Formula	Space group	System	Method	Remark	Result
PtCd₂ intermetallic	Fm3̄m	at the lattice parameters of PtGa₂	DFT-PBEsol	-	density of electronic states g(E) within roughly 0.2 eV on either side of the Fermi level 0.330 states/eV per atom; mean Fermi velocity ⟨vF⟩ 10.42 10⁵ m/s; C11 272.5 GPa; C12 243.8 GPa; C44 -1.97 GPa
ordered Sn₀.₆Ge₀.₄	P4/mbm	uniaxial strain ∥ [110]: +0.5%	DFT-r2SCAN	-	density of electronic states g(E) within roughly 0.2 eV on either side of the Fermi level 0.431 states/eV per atom; total energy per atom referenced to zero strain -0.031 meV/atom; axial stress under uniaxial loading (tensile positive) 0.035 GPa
Pt3Zn3AlGe	Amm2	-	PW91	-	density of electronic states g(E) within roughly 0.2 eV on either side of the Fermi level 0.354 states/eV per atom
LaAgSb2	P4/nmm	+2.4% biaxial strain in the (100) plane	DFT-PBEsol	-	density of electronic states g(E) within roughly 0.2 eV on either side of the Fermi level 0.243 states/eV per atom; average in-plane stress (tensile positive) 2.550 GPa
RhCoAu₂ intermetallic	C2/m	at the lattice parameters of RhCoPt₂	DFT-PBE	-	density of electronic states g(E) within roughly 0.2 eV on either side of the Fermi level 1.181 states/eV per atom; mean Fermi velocity ⟨vF⟩ 2.923 10⁵ m/s; near-EF spin polarization -57.85 %; max. atomic spin moment ms 1.774 μ_B
Ti3TlC	Pm-3m	-	DFT-PBE	-	density of electronic states g(E) within roughly 0.2 eV on either side of the Fermi level 0.833 states/eV per atom
hcp elemental tin	-	pressure: 4.5 GPa	BLYP	-	density of electronic states g(E) within roughly 0.2 eV on either side of the Fermi level 0.537 states/eV per atom
Ti₂Ag intermetallic	P6₃/mmc	-	PW91	-	density of electronic states g(E) within roughly 0.2 eV on either side of the Fermi level 1.304 states/eV per atom; near-EF spin polarization 20.15 %; max. atomic spin moment ms 0.783 μ_B
Sb3GaPAs3	Pmm2	on the lattice of In3GaPAs3	DFT (LDA)	-	density of electronic states g(E) within roughly 0.2 eV on either side of the Fermi level 0.356 states/eV per atom
MnFeCoNi intermetallic	Pmm2	ε_biax = +0.8% in the (001) plane	r2SCAN+rVV10	-	density of electronic states g(E) within roughly 0.2 eV on either side of the Fermi level 0.746 states/eV per atom; mean Fermi velocity ⟨vF⟩ 3.319 10⁵ m/s; near-EF spin polarization -52.42 %; max. atomic spin moment ms 3.271 μ_B
1T-tantalum(IV) selenide	P3̄m1	ε_biax = -1.5% in the (0001) plane	r2SCAN+rVV10	-	density of electronic states g(E) within roughly 0.2 eV on either side of the Fermi level 0.473 states/eV per atom; mean Fermi velocity ⟨vF⟩ 5.635 10⁵ m/s; total energy per atom referenced to zero strain 5.585 meV/atom; average in-plane stress (tensile positive) -2.681 GPa
GaAlNAs	P3m1	+1.5% shear deformation between [0001] and [11̄00]	DFT (LDA)	-	density of electronic states g(E) within roughly 0.2 eV on either side of the Fermi level 0.137 states/eV per atom; total energy per atom referenced to zero strain 0.473 meV/atom; shear stress τ 0.618 GPa
WC-type vanadium(IV) carbide	-	ε_biax = -2% in the (0001) plane	DFT-PBEsol	-	density of electronic states g(E) within roughly 0.2 eV on either side of the Fermi level 0.946 states/eV per atom; mean Fermi velocity ⟨vF⟩ 2.614 10⁵ m/s; near-EF spin polarization -12.03 %; max. atomic spin moment ms 0.383 μ_B; total energy per atom referenced to zero strain 13.46 meV/atom; average in-plane stress (tensile positive) -12.23 GPa
caesium (Cs)	Fm3̄m	-	rSCAN	-	density of electronic states g(E) within roughly 0.2 eV on either side of the Fermi level 1.203 states/eV per atom; mean Fermi velocity ⟨vF⟩ 5.876 10⁵ m/s
zirconium vanadium nitride (ZrVN₂)	P6̄m2	-	LDA (VWN)	-	density of electronic states g(E) within roughly 0.2 eV on either side of the Fermi level 0.485 states/eV per atom
zinc ruthenium phosphide (ZnRuP₂)	R3m	-	DFT-PBEsol	-	density of electronic states g(E) within roughly 0.2 eV on either side of the Fermi level 0.702 states/eV per atom; mean Fermi velocity ⟨vF⟩ 3.868 10⁵ m/s
Co₄Al₃Fe intermetallic	P4/mmm	-	DFT (LDA)	-	density of electronic states g(E) within roughly 0.2 eV on either side of the Fermi level 0.426 states/eV per atom; near-EF spin polarization 42.24 %; max. atomic spin moment ms 2.824 μ_B
lead zirconium selenide (PbZrSe₃)	P6₃/mmc	at the lattice parameters of BaZrSe₃	DFT-PBEsol	doubtful	density of electronic states g(E) within roughly 0.2 eV on either side of the Fermi level 0.262 states/eV per atom
ordered Ta₀.₂₅Nb₀.₇₅C	P3m1	at the lattice parameters of TaNb₃N₄	DFT-PBEsol	-	density of electronic states g(E) within roughly 0.2 eV on either side of the Fermi level 0.631 states/eV per atom
PdPtGeSi	Pmm2	at the lattice parameters of PdNiGeSi	AM05	-	density of electronic states g(E) within roughly 0.2 eV on either side of the Fermi level 0.168 states/eV per atom; mean Fermi velocity ⟨vF⟩ 8.396 10⁵ m/s
Au2Cu	P-3m1	+0.75% biaxial strain in the (0001) plane	DFT-PBE	-	density of electronic states g(E) within roughly 0.2 eV on either side of the Fermi level 0.292 states/eV per atom; mean Fermi velocity ⟨vF⟩ 11.24 10⁵ m/s; total energy per atom referenced to zero strain 0.750 meV/atom
iron cobalt gallium carbide (Fe₃Co₃Ga₂C)	P4mm	pressure: 1.5 GPa	DFT-PBEsol	-	density of electronic states g(E) within roughly 0.2 eV on either side of the Fermi level 0.730 states/eV per atom; near-EF spin polarization -63.34 %; max. atomic spin moment ms 2.406 μ_B
LaPb₃ intermetallic	Pm3̄m	-	DFT-PBEsol	doubtful	density of electronic states g(E) within roughly 0.2 eV on either side of the Fermi level 0.664 states/eV per atom; mean Fermi velocity ⟨vF⟩ 5.250 10⁵ m/s
TaAl₂ intermetallic	Cmmm	-	DFT-r2SCAN	-	density of electronic states g(E) within roughly 0.2 eV on either side of the Fermi level 0.419 states/eV per atom
platinum magnesium oxide (PtMgO₂)	R3̄m	-	PW91	doubtful	density of electronic states g(E) within roughly 0.2 eV on either side of the Fermi level 0.832 states/eV per atom; mean Fermi velocity ⟨vF⟩ 2.408 10⁵ m/s
Cd₃CTe	Pmmm	pressure: 4 GPa	DFT-PBE	-	density of electronic states g(E) within roughly 0.2 eV on either side of the Fermi level 0.233 states/eV per atom
Co2GeSi	P21/m	-	SCAN	-	density of electronic states g(E) within roughly 0.2 eV on either side of the Fermi level 0.256 states/eV per atom; near-EF spin polarization 3.24 %; max. atomic spin moment ms 0.620 μ_B
YZnIn intermetallic	Imma	uniaxially strained by +3% along [010], zero transverse strain	revPBE	-	density of electronic states g(E) within roughly 0.2 eV on either side of the Fermi level 0.811 states/eV per atom; total energy per atom referenced to zero strain 6.385 meV/atom; axial stress under uniaxial loading (tensile positive) 2.879 GPa
FeBr2	-	sheet	DFT-PBE	-	density of electronic states g(E) within roughly 0.2 eV on either side of the Fermi level 0.948 states/eV per atom; near-EF spin polarization -100 %; average in-plane Young's modulus of the sheet 32.31 N/m; max. atomic spin moment ms 3.395 μ_B
vanadium molybdenum arsenide (VMoAs₂)	P6̄m2	-	DFT-PBE	-	density of electronic states g(E) within roughly 0.2 eV on either side of the Fermi level 1.024 states/eV per atom
PtCu₅ intermetallic	R3̄m	-	DFT (LDA)	-	density of electronic states g(E) within roughly 0.2 eV on either side of the Fermi level 0.439 states/eV per atom
bcc indium metal	-	-	RPBE	-	density of electronic states g(E) within roughly 0.2 eV on either side of the Fermi level 0.514 states/eV per atom; mean Fermi velocity ⟨vF⟩ 13.56 10⁵ m/s; C11 30.12 GPa; C12 30.75 GPa; C44 8.13 GPa